When a Zn atom (bonded to 4 O at 1.89 to 2.06 Å) in a-In–Ga–Zn–O with cation ratio In:Ga:Zn = 1:3:6 (quenched sample no. 7, free of defects) is calculated with HSE06 on r2SCAN geometries (remark: such values missed their lab check; a learned potential made the glass), the ⁶⁷Zn quadrupole coupling constant (C_Q) is 28.2 MHz.
When gaseous V(NtBu)I3 (name: (tert-butylimido)triiodovanadium) is calculated with ωB97M-V//ωB97X-D3(BJ), the V 3d character of the added electron's orbital in the geometry-optimised anion is 75 %, the I 5p character of the added electron's orbital in the geometry-optimised anion is 22 % and the rms radius of the anion orbital holding the extra electron after geometry relaxation is 1.6 Å.
We ran r2SCAN on Ru on the Al site at the coincidence interface between RhAl(110) and O-terminated α-quartz SiO2(0001) (substituting on the most open Al site, one solute atom per 1.25 nm², matched at 10:6 surface cells, rotated by 0°, SiO2 strained by 0.9% and -1.1%) (remark: not checked against measurements; an idealized interface, with no sites tried inside the SiO2; the partner has distorted) and found that its segregation energy relative to a substitutional site in bulk RhAl (negative = favorable segregation) is -0.09 eV.
We ran transition-state theory on r2SCAN on r2SCAN+rVV10 geometries on one He atom in a-GeO2 (remark: not checked against measurements; a learned potential made the glass; uncertain by an order of magnitude or more; a real film may be far more permeable) and found that its log10 P (P in mol m⁻¹ s⁻¹ Pa⁻¹, dilute gas, 25 °C, median of 5 cells) is -17.1, its log10 P (P in mol m⁻¹ s⁻¹ Pa⁻¹, dilute gas, 200 °C, median of 5 cells) is -15.6 and its log10 P (P in mol m⁻¹ s⁻¹ Pa⁻¹, dilute gas, 400 °C, median of 5 cells) is -14.8.
When lone strontium adatom on suspended monolayer 1H-MoSe2 with a molybdenum monovacancy is calculated with r2SCAN+rVV10 (remark: this method missed its lab check), the binding strength at the deepest site, measured from the isolated atom (positive if bound) is 5.15 eV, the ETS (through-sheet penetration, free atom = 0) is -3.50 eV, the adsorption energy at the most stable site relative to bulk Sr, negative if more stable than the bulk is -3.17 eV, the transition-state energy for passing through the sheet, relative to bulk Sr is -1.52 eV, the ΔE_min (ref. adatom on pristine sheet) is -3.69 eV and the saddle-point energy for permeation through the sheet, relative to an adatom on the pristine sheet is -2.04 eV.
We ran PBEsol on rescaled r2SCAN geometries on an extra N atom in amorphous W2C (in one cell, at the highest saddle of the easiest endless path, with nearby atoms W 1.88, W 1.96, W 2.15, W 2.16 Å away, without zero-point energy) (remark: not checked against measurements; the chain of hops may not join up in DFT; for H in metallic glasses such barriers are mostly above the measured ones; a learned potential made the glass) and found that its overall activation barrier per atom for permeation from N2 in the gas phase is 1.18 eV.
We ran PW6B95-D3(BJ)//ωB97X-D3(BJ) on the bimolecular oxidative-addition reaction between MoCl4(g) and GeH4(g) producing MoH(GeH3)Cl4(g) (remark: the same calculation in ωB97M-V missed its lab check on activation energies; part of the path wasn't followed, so the barrier may be higher) and found that its H(TS) − ΣH(isolated reactants) at 298 K for the singlet path is 120.1 kJ/mol.
We ran HSE06 on Si on Hf's site next to a vacancy of O in HfSiO4 [I41/amd] (charge +1, spin 1/2, about Cs symmetry, nucleus: O with 2 Si at 1.65 to 1.98 Å and 1 Hf at 2.25 Å, 3.98 Å from the atom with the most spin) (remark: this charge is never the stable one) and found that its isotropic ¹⁷O HFCC is -6.31 MHz, its electron–nuclear dipolar coupling constant T for ¹⁷O (A∥ = A_iso + 2T) is -1.01 MHz, its oxygen-17 quadrupole coupling constant (QCC) is 5.18 MHz, its η_EFG is 0.30, its spin density integrated over the atom's Voronoi cell is 0.022 electrons and its s-orbital spin population in the atom's PAW sphere is 0.001 electrons.
When the gas-phase protolysis SiH2I2 + HN(CH3)2 → SiHI2N(CH3)2 + H2 is calculated with ωB97X-D3(BJ), the length of the newly formed Si–N bond in the first product is 1.70 Å, the Mayer bond order between the newly bonded Si and N atoms in the first product is 1.25, the partial atomic charge (Hirshfeld) on Si in product 1 is 0.29 e, the interatomic distance for the second product's new H-H bond is 0.76 Å and the Mayer BO (new H-H bond, product 2) is 1.00.
We ran HSE06 on Bi on Si's site next to interstitial Si in diamond cubic Si [Fd-3m] (net spin 1 μB at charge 0 and 0 μB at charge -1) (remark: it has rearranged away from the named sites) and found that its mass-weighted displacement ΔQ between charge states 0 and -1 is 0.87 amu^½ Å and its peak atomic displacement for the 0/-1 charge-state pair is 0.06 Å.
When Sb at the Σ19 (116)[1-10] symmetric tilt grain boundary in bcc Mo (A = 0.61 nm² per solute) is calculated with r2SCAN (remark: this method missed its lab check), the segregation energy at the most stable site, relative to a substitutional site in bulk Mo (negative = favorable segregation) is -1.21 eV.
We ran B3LYP-D4/C-PCM with no outer waters on [Cr(C2H8N2)2(H2O)2]³⁺(aq) (octahedral, quartet, ligand bound by 4 amine N; ligand, in any protonation state: ethylenediamine) and found that its shortest interatomic distance from Cr to the ligand's amine N is 2.064 Å, its longest Cr–N(amine) distance of the ligand is 2.085 Å and its length of the Cr–O(aqua) bond is 2.044 Å.
We ran r2SCAN+rVV10 on Pd interstitial within a freestanding 2H-MoSe2 monolayer (remark: the same atoms are lower as another defect; such values missed their lab check) and found that its (2+/1+) CTL above the VBM is -0.34 eV, its (2+/1+) CTL below the CBM is 1.91 eV, its CTL (+2/+1) w.r.t. vacuum is -5.92 eV, its (1+/0) CTL above the VBM is 0.47 eV, its (1+/0) CTL below the CBM is 1.10 eV and its CTL (+1/0) w.r.t. vacuum is -5.11 eV.
When a surface Al atom (bonded to 3 N, and to O of the adsorbate; 1.8 Å below the adsorbate-free surface's top heavy atom; Al-N 1.88 to 1.89 Å, Al-adsorbate O 1.77 Å) beside intact adsorbed acetylacetone (enol) on F/AlN(0001) at θ = 0.75 F per surface Al (adsorbed at an areal density of 1.00/nm²) is calculated with r2SCAN ΔSCF on r2SCAN+rVV10 geometries (remark: its lab check passed, but had no case like this; the slab has an unscreened polarization field; the slab's own field lowers the top's lines by roughly 0.55 eV against the substrate's; a bond of the surface opens), the Al 2p3/2 core-level shift with respect to the substrate line is 0.00 eV and the initial-state term of ΔEB(Al 2p3/2) relative to the substrate line is -0.21 eV.
When Ga on Ge's site next to S on Ge's site in diamond-cubic Ge [Fd-3m] (at the measured lattice, charge 0, spin 1/2, about C3v symmetry, nucleus: Ge with 3 Ge at 2.45 to 2.46 Å and 1 S at 2.48 Å, with the most spin, mean of 3 alike) is calculated with HSE06 (remark: the cell is far too small for this state; sensitive to the k-mesh; the isotropic part lacks core polarization), the ⁷³Ge A-tensor principal component with the smallest absolute value is -48.4 MHz, the ⁷³Ge principal hyperfine coupling constant of intermediate magnitude is -48.6 MHz and the largest-magnitude principal value of the ⁷³Ge hyperfine tensor is -64.3 MHz.
When an F atom (bonded to Mo; F-Mo 1.84 Å; one of 2 alike) of intact adsorbed MoF6 on bare (101) surface of anatase TiO2 (adsorbed at an areal density of 0.86/nm²) is calculated with HSE06 ΔSCF on r2SCAN+rVV10 geometries (remark: its lab check passed, but had no case like this; at best metastable, as a reacted form is lower), the F 1s core-level binding energy (CLBE, from the surface's pre-adsorption vacuum level, aligned to one measured peak) is 690.44 eV.
We ran HSE06 on r2SCAN geometries on an In atom (bonded to 6 O at 2.09 to 2.31 Å) (the lower in coupling of 2 such) in a-In–Ga–Zn–O with cation ratio In:Ga:Zn = 10:1:1 (quenched sample no. 5, free of defects) (remark: such values missed their lab check, which had only other elements; a learned potential made the glass) and found that its ¹¹⁵In C_Q is -181 MHz.
When an In atom (bonded to 5 O at 2.06 to 2.24 Å) in amorphous In-Ga-Zn oxide (In:Ga:Zn = 3:1:1) (defect-free, quenched sample 5) is calculated with HSE06 on r2SCAN geometries (remark: such values missed their lab check, which had only other elements; a learned potential made the glass), the ¹¹⁵In C_Q is -187 MHz.
We ran r2SCAN molecular dynamics on the O primary knock-on atom (PKA) in ZnGaInO4 (layered Ga/Zn-ordered structure (b < a < c), 1 Ga + 3 In bonded neighbours, 182-atom box, T = 0 K, kick tilted about 3° from [-100], 28° off the nearest bond direction, miss distance 1.1 Å to the In atom 2.0 Å ahead) (remark: may be off, as a trajectory didn't conserve energy well) and found that its maximum PKA displacement at a recoil energy of 20.6 eV is 2.79 Å and its maximum PKA displacement at a recoil energy of 22.6 eV is 2.83 Å.
When the removal of one surface atom as AuO(g) on O-adsorbed Au(111) (θ = 27.5 O/nm², initially adsorbate-free surface) (0.87 nm² supercell) is calculated with rev-vdW-DF2//r2SCAN+rVV10 (remark: not checked against measurements; a rebuilt layer, which a real surface needn't reach; an upper bound), the removal energy at the easiest site found, with any ligands taken from the surface is 4.84 eV.
When the etch step (*N)2(*NH)SiF + HCl(g) → (*N)(*NH)SiClF + *NH (HCl breaking the Si-N back bond (to *N)) on β-Si3N4(0001) with 6.0 F and 6.0 NH per nm² (1.50 nm² cell) is calculated with HSE06-D3(BJ)//r2SCAN+rVV10 with a ωB97M-V cluster correction (remark: not checked against measurements), the adsorption energy E_ads before reaction (negative = exothermic) is -0.25 eV and the reaction energy from separated reactants to product is 1.39 eV.
We ran r2SCAN+rVV10 on a substitutional tin impurity at the cadmium site in CdMg3Te4 [P-43m, cubic] (ordered phase of the alloy) and found that its unpaired electron count at charge +2 is 0.0, its unpaired electron count at charge +1 is 1, its unpaired electron count at charge 0 is 0.0 and its Sn local moment for q = +1 (PAW sphere) is 0.14 μ_B.
When the aluminum–vacancy complex (Al_{Ga}–V_{O}) in β-Ga2O3 (CN(Ga site) = 6 O at 2.00 Å on average, CN(O site) = 4 Ga at 2.01 Å on average, total moment 0 μ_B in the +2 charge state and 1 μ_B in the +1 charge state, using the metastable structure of the +1 charge state) is calculated with DD-r2SCAN (remark: one charge is never the lowest (negative U); it has rearranged away from the named sites; the pair isn't bound at some charges), the (2+/1+) CTL above the VBM is 4.67 eV and the (2+/1+) CTL below the CBM is 0.87 eV.
When an O atom (bonded to H and S; donating an H bond to O) of intact adsorbed MeSO3H on hydroxyl-covered monoclinic ZrO2(-111) with a bridging OH density of 4.5 × 10¹⁴ cm⁻² (adsorbed at an areal density of 0.75/nm²) is calculated with HSE06 ΔSCF on r2SCAN+rVV10 geometries (remark: not checked against measurements; at best metastable, as a reacted form is lower; a bond of the surface opens), the core-level O 1s binding-energy shift (relative to O bonded to H and S in gaseous MeSO3H) is -2.44 eV.
When the scandium–vacancy complex (Sc_{Ga}–V_{N}) in wurtzite GaN [P63mc, hexagonal] (charge -1, spin 1, about Cs symmetry, nucleus: Ga with 3 N at 1.99 to 2.01 Å, 2.89 Å from the atom with the most spin, mean of 2 alike) is calculated with HSE06 (remark: the ground state is unsure; the isotropic part lacks core polarization), the smallest-magnitude principal value of the ⁶⁹Ga hyperfine tensor is 691 MHz, the middle principal value of A(⁶⁹Ga) by magnitude is 697 MHz and the ⁶⁹Ga A-tensor eigenvalue of largest magnitude is 765 MHz.
When the reaction Ru(C6H6)(chd)* → Ru(C6H6)* + chd* on Ru(10-15) precovered with 1.2 chd per nm² (1.69 nm² cell, chd: 1,3-cyclohexadiene) is calculated with optB88-vdW//rev-vdW-DF2 (remark: the same calculation in rev-vdW-DF2 missed its lab check on clean surfaces' barriers; DFT didn't follow the whole path), the energy of the activated complex relative to the reactant in the gas phase is -2.98 eV.
We ran r2SCAN+rVV10//rev-vdW-DF2 on the SiH2Cl2* → SiHCl2* + H* step on Si-terminated NbSi2(10-12) at a N(CH3)2 precoverage of 3.9 nm⁻² (supercell area of 1.53 nm²) (remark: the same calculation in rev-vdW-DF2 missed its lab check on clean surfaces' barriers; the surface itself rearranges; the layer rearranges into a higher form than its reference, and a lower one may exist; getting through the layer probably has a higher barrier) and found that its reverse activation barrier from the separately adsorbed products is 0.35 eV and its energy of the activated complex relative to the reactant in the gas phase is -0.25 eV.
When C_O+H near the a-SiO2/a-InGaZnO4 interface (model 2) (a-InGaZnO4 side of interface 1, d = 1.9 Å) is calculated with HSE06 (remark: one site in one model; includes a wider rearrangement of the stack; an unsure charge correction; the passivant doesn't stay bonded at the defect; its depth differs with its charge; not checked against measurements), the energy to release H to an interstitial site 5.0 Å into amorphous InGaZnO4, Fermi level at the VBM of amorphous InGaZnO4 is 0.34 eV and the H binding energy relative to interstitial H 5.0 Å into a-InGaZnO4, positive if bound, EF at the CBM of a-InGaZnO4 is 0.34 eV.
When a surface Cu atom (bonded to 2 O; 0.7 Å below the adsorbate-free surface's top heavy atom) beside reacted SiHMe3 (split into C3H9Si (on O) and OH (with O from the slab, with no bond to the surface)) on bare Cu2O(111) (coverage 0.81 per nm²) is calculated with r2SCAN on r2SCAN+rVV10 geometries (remark: another termination may be more stable; the surface is metastable, as it has a lower form; includes a rearrangement of the slab; other products may be lower), the net Bader charge of the copper atom in the ground state is 0.57 e and the net Bader charge of the core-ionized copper atom, core-hole charge included is 1.13 e.
When a free-standing 0.62 nm thick (111) film of NiSi2 [Fm-3m] (6 atomic layers, both faces Si-terminated and cut 0.78 Å above the next Ni layer, 300 K, current along [10-1]) is calculated with r2SCAN (remark: not checked against measurements; magnetic here, unlike the bulk, perhaps spuriously; another spin state competes), the G_ball/W (ΔEF = -0.1 eV) is 4.04 G₀/nm and the G_ball/W (ΔEF = +0.1 eV) is 4.40 G₀/nm.
We ran HSE06 on r2SCAN geometries on AlN:Te (P63mc, [Te] = 3.0×10²¹ cm⁻³, 6.25% of N sites) (non-SOC calculation, ordered array of neutral impurities, host at its undoped r2SCAN lattice constants) (remark: not checked against measurements; the structure may be peculiar to so small a cell) and found that its magnetic moment per dopant atom is 1 μ_B, its Te magnetic moment is 0.00 μ_B and its spin moment on the atoms adjacent to Te is 0.24 μ_B.
We ran rev-vdW-DF2 on AlH3F* → AlH3* + F* on Al/Ru-terminated RuAl(110) (remark: this method puts whole depositions too far uphill) and found that its ΔEr (each adsorbed species calculated separately) is 0.53 eV.